Calculated properties

* (100) Ni2LuB2C surface (I4/mmm), 6.9 Å thick layer: DFT (PBE) work function 4.28 eV